DFT results

At the OFR2 level, Cl6 Li1 Rb1 Sn1 (P312) (-1.6% isotropic strain within the (0001) plane) shows a calculated band gap of 3.22 eV.
According to PBEsol, Cl2 Hf1 I4 Rb2 (C2/m) (+1% [100] uniaxial strain) (remark: without LO-TO splitting) has a top optical phonon of 289 cm⁻¹.
At the HSEsol level, Mo1 Nb3 W1 (Cmcm) shows a density of states within about 0.4 eV of the Fermi level of 0.706 states/eV per atom.
At the PBEsol level, Au2 Co1 Ni1 Sn8 (I4/mmm) shows a volume of 22.1 Å³ per atom.
According to HSE06, CaIrRuSi2 (I-4m2) (on the lattice of CaIrRuGe2) has a density of states within about 0.2 eV of the Fermi level of 0.352 states/eV per atom.
At the r2SCAN level, Al1 B1 Cr2 (P6₃/mmc) (+1.6% [112̄0] uniaxial strain) shows a density of states within about 0.2 eV of the Fermi level of 0.774 states/eV per atom, an energy relative to the unstrained cell of 2.087 meV/atom and a uniaxial stress, positive in tension of 3.932 GPa.
According to rev-vdW-DF2, SrMnSn (P4/nmm) (remark: doubtful: it includes the strain energy of another functional's geometry) has an energy of formation of -0.27 eV per atom.
At the HSE06 level, delafossite PdCoO2 (R-3m) (+1% uniaxial strain along [0001]) shows a volume of 10.2 Å³ per atom.